Simulation summary

Compound; Theory; Total-energy difference E − E_P4mm [meV per atom]
ilmenite LiNbO₃; vdW-DF3-opt1; -67.06